First-principles data

Y2Ir2In (space group Immm, orthorhombic) (+1.5% biaxial strain in the (100) plane) was studied in HSE06, where its D(E) averaged from about 0.2 eV below to about 0.2 eV above E_F equals 0.450 states/eV per atom, its total energy per atom referenced to zero strain equals 4.610 meV per atom and its average in-plane stress (tensile positive) equals 2.284 GPa. GaAsO4 (space group Cmmm) (on the lattice of AlAsO4) was studied in r2SCAN, where its mean NN distance equals 1.807 Å and its average of the 6 shortest interatomic distances from the Ga site equals 1.914 Å. Within HSE06, Rb2PdF3I (space group Amm2, orthorhombic) is found to have a calculated minimum direct band gap of 2.034 eV. fluorite-type PtSn2 (space group Fm-3m) (-1.2% biaxial strain in the (110) plane) was studied in r2SCAN, where its D(E) averaged from about 0.2 eV below to about 0.2 eV above E_F equals 0.313 states/eV per atom, its mean magnitude of the group velocity on the Fermi surface equals 9.198 10⁵ m/s, its total energy per atom referenced to zero strain equals 2.454 meV per atom and its average in-plane stress (tensile positive) equals -1.350 GPa. Within PET-MAD-S 1.6+D3(BJ) (machine-learned potential), AgCuAl2Se4 (space group I-42m, tetragonal) is found to have an elastic stiffness coefficient c44 of 29.71 GPa, a polycrystalline Poisson's ratio ν (Hill average) of 0.343, a polycrystalline longitudinal elastic wave velocity v_l of 4.406 km/s, a polycrystalline shear wave velocity of 2.156 km/s and a Debye temperature derived from elastic moduli of 254.9 K. Within HISS, KAg3ZrSe4 (space group P-43m) is found to have a m_e* of 0.33 m0. Cs2CoRhS4 (space group Imm2, orthorhombic) was studied in optB86b-vdW (remark: doubtful: it includes the strain energy of another functional's geometry), where its E_f equals -0.8 eV atom⁻¹. ordered Cs0.5Rb0.25K0.25F (space group P2/m, monoclinic) (on the lattice of Cs2RbTlF4) was studied in PBEsol+D3(BJ), where its calculated minimum direct band gap equals 5.637 eV. Mn2FeGe (space group F-43m, cubic) was studied in PBEsol (remark: doubtful), where its net magnetization equals 0.5 μ_B/atom. TiRuIr6 (space group P4/mmm) was studied in PBEsol, where its intrinsic resistivity at 300 K equals 15 uOhm cm. Within HSEsol, GaAl5N3As3 (space group P3m1, trigonal) (on the lattice of GaAl5N3P3) is found to have a calculated E_gap of 0.0 eV. Within PET-OMat-S (machine-learned potential), Pb2Ge3SeTe4 (space group Imm2, orthorhombic) is found to have an E_f of -0.2 eV atom⁻¹.